First-principles data

At the SOGGA level, RbIrS2 in R-3m shows a static relative permittivity of 11.4.